Simulation summary

Within PBEsol, a (112̄0) slab of trigonal Fe₃Co₂Ni [P3m1, trigonal] (film thickness 6.1 Å) (remark: not the ground state) is found to have a net magnetization of 2.00 μ_B/atom. trigonal BaSr₃Ir₂O₉ [P3̄m1, trigonal] was studied in r2SCAN (remark: doubtful: the cell and its end members may not have kept one structure), where its enthalpy of mixing ΔH_mix from the P3̄m1 end members Ba₄Ir₂O₉ and Sr₄Ir₂O₉ equals 43.62 meV/atom. Within PBEsol, Y_Ba in monoclinic BaBiO₃ [C2/m, monoclinic] (sublattice concentration 1/6) is found to have a mean density of states in a window of roughly ±0.4 eV centred on EF of 0.117 states/eV per atom. Within PET-OMat-S (machine-learned potential), monoclinic Mg₃ZnC₄N₈ [C2, monoclinic] is found to have a mean atomic volume of 14.1 Å³/atom.